DFT results

r²SCAN on r²SCAN+rVV10 geometries predicts that a C atom (bonded to 2 H and 2 C; C-C 1.52 Å) of intact adsorbed BuSH on pristine W(110) (coverage = 0.88/nm2) (remark: at best metastable, as a reacted form is lower; the hole is probably overscreened in this small cell; a charge-transfer final state, so the main line may lie higher) has a C Bader charge (core-hole state, incl. hole charge) of -1.08 e and a number of electrons gained by the adsorbate on core-hole formation from Bader analysis, which overestimates the charge transfer of 0.41.
r2SCAN gives an O atom (bonded to 2 Ga and 2 Zn; to 1 Ga and 2 Zn without the defect; 3.59 Å from the defect) at an O vacancy holding one H (charge -1; as H on metal; the missing O was bonded to 4 Zn; nearest metals Zn at 1.6 Å, Zn at 1.8 Å, Zn at 1.8 Å, Zn at 2.3 Å and Zn at 3.1 Å) in a-In–Ga–Zn–O with cation ratio In:Ga:Zn = 1:3:6 (remark: such values missed their lab check; a learned potential made the glass; metals trap two of the electrons, and in HSE06 such forms are almost never as stable as charge +1) a C_Q (e²qQ/h) of ¹⁷O of -2.49 MHz and an asymmetry ηQ of the quadrupole coupling tensor of 0.60.
r²SCAN+rVV10 predicts that a Ru atom (in O3Ru; bonded to 3 O, and to Ge of the surface) of reacted RuO4 (split into O2Ru (on Ge and Si), O (on Ge and Si) and O (on Si)) on Si0.5Ge0.5(100)(2×1) surface with one chlorine atom bonded to each end of every dimer (coverage = 0.82/nm2) (remark: one random arrangement of the alloy; other products may be lower) has a shortest Ru–O bond length of 1.63 angstrom, a maximum bond distance r_max(Ru–O) of 2.22 angstrom, a length of the Ru-Ge bond to the substrate of 2.43 angstrom and a height above the topmost non-hydrogen atom of the adsorbate-free surface of -0.5 angstrom.
rev-vdW-DF2 gives an ordered monolayer of the carboxylic acid C12H24O2 (R-COOH → RCOO* + ½ H2, R = undecyl) on pristine Ag(111) (molecules packed at 3.97 per nm², 2 to a cell) (remark: this kind of calculation missed its lab check; such tilts were far too large) a mean θ_tilt (tail axis to surface normal) of 49.5 deg.
HSE06 on r²SCAN geometries predicts that an O atom (bonded to 4 In; 3.10 Å from the defect) at an O vacancy holding one H (charge -1; as H on metal; the missing O was bonded to 3 In; nearest metals In at 2.0 Å, In at 2.1 Å, In at 2.3 Å, In at 3.1 Å and In at 3.3 Å) in a-In–Ga–Zn–O with cation ratio In:Ga:Zn = 4:1:1 (remark: such values missed their lab check; a learned potential made the glass; metals trap two of the electrons, and in HSE06 such forms are almost never as stable as charge +1; includes a lasting rearrangement of the glass) has a C_Q (e²qQ/h) of ¹⁷O of 1.63 MHz.
ωB97M-V//ωB97X-D3(BJ) gives the gas-phase proton-transfer reaction BH(CH3)2 + H2 → BH2CH3 + CH4 a heat of reaction ΔH at 298 K of -1.9 kJ/mol, a reaction Gibbs free energy (T = 100 °C, p = 1 bar) of -7.3 kJ/mol, a reaction Gibbs free energy (T = 200 °C, p = 1 bar) of -8.6 kJ/mol, a reaction Gibbs free energy (T = 300 °C, p = 1 bar) of -9.6 kJ/mol and a reaction Gibbs free energy (T = 400 °C, p = 1 bar) of -10.3 kJ/mol.
rev-vdW-DF2 predicts that an ordered monolayer of the sulfonic acid C18H38O3S (R-SO3H → RSO3* + ½ H2, R = octadecyl) on bare Ir(111) (3.93 molecules per nm², 1 per cell) (remark: not checked against measurements) has a work function of the unfunctionalized surface of 5.78 eV.
LAK on r²SCAN geometries predicts that a Ga atom (bonded to 4 O; 3.47 Å from the defect) at interstitial H (charge -1; as a hydroxyl; nearest metals Ga at 2.3 Å, Zn at 2.4 Å, Zn at 2.6 Å, Zn at 2.7 Å and Zn at 3.0 Å) in amorphous gallium zinc oxide with an atomic Ga:Zn ratio of 1:2 (remark: such values missed their lab check; a learned potential made the glass; metals trap two of the electrons, and in HSE06 such forms are almost never as stable as charge +1; includes a lasting rearrangement of the glass) has a ⁷¹Ga C_Q of 14.7 MHz.
r²SCAN+rVV10 gives the reaction Ge2H5* + H* → GeH2* + GeH4(g) (elimination from an adsorbed fragment; the group's GeH3 leaves with the other site's H, and its Ge atom bonds to that site) at two bonded surface atoms (Si-Ge2H5 and Si-H) on Si(110) slab with the remaining surface sites capped by H atoms (simulation box cross-sectional area: 1.25 nm2) a ZPVE correction to the reaction energy to the separated products of -0.05 eV.
r2SCAN gives interstitial F in Hf [P63/mmc] (most stable site, F next to 6 Hf) a Bader charge on F of -0.91 e and a F Bader volume of 9.0 Å^3.
LAK on r²SCAN geometries gives an O atom (bonded to 4 Zn at 1.96 to 2.01 Å) in amorphous In-Zn oxide (In:Zn = 1:3) (defect-free, quenched sample 7) (remark: such values missed their lab check; a learned potential made the glass) a C_Q (e²qQ/h) of ¹⁷O of -1.45 MHz.
HSE06-D3(BJ)//r²SCAN+rVV10 predicts that the reaction Zr(acnac)2* + 2 F* → ZrF2(acnac)2(g) (acnac = 4-iminopent-2-en-2-olate) at the added Zr atom (originally bonded to 6 F) on β-ZrF4(100) with one added ZrF4 unit (1.54 nm² cell) (remark: not checked against measurements) has a desorption energy (E_des) of the etch product of 3.04 eV.
RPBE on r²SCAN geometries predicts that Re migration by the vacancy mechanism in IrAl [Pm-3m] (on Al's site, paired with a vacancy of Al) (remark: not checked against measurements) has a solute–vacancy binding enthalpy at 0 K (positive when the pair is bound) of 0.14 eV.
HSE06 predicts that Y substituting for B in free-standing single-layer h-BN has a preferred charge state when the Fermi level lies at the middle of the band gap of 0.00 e, a highest stable charge state of 0.00 e and a most negative thermodynamically stable charge of -1 e.
HSE06 predicts that a Cl atom occupying an O lattice site paired with a Mg atom occupying a Zr lattice site in monoclinic ZrO2 (charge -2, spin 1/2, on the O site with 3 Zr at a mean 2.09 Å, about C1 symmetry, nucleus: Zr with 7 O at 2.07 to 2.27 Å, 3.18 Å from the atom with the most spin) (remark: hardly checked against measurements for such a metal; the orbital term is left out, and may be large; the isotropic part lacks core polarization) has a ⁹¹Zr anisotropic hyperfine coupling constant b (A∥ = a + 2b) of -6.90 MHz.
ωB97M-V/C-PCM//B3LYP-D4 gives aq. H2O2 oxidation of In(OH)2(H2O)-PH2 (In-P bond, InP cluster model) (extra explicit H2O: 3, etchant: 1 mol/L, reaction type: multistep oxidation) (remark: this method missed its lab check; includes the metal's uptake of water; the metal may hold too few waters) a ΔG(separated reactants → transition state 2) for forming the In–O bond at 25 °C of -319.9 kJ/mol, a Gibbs energy of the second intermediate relative to the separated reactants (with the bond whole and a new group other than water on the metal after the oxidant has split, 25 °C) of -328.8 kJ/mol and a ΔG(separated reactants → TS3, 25 °C) for In–O formation coupled with 2 H transfers of -294.2 kJ/mol.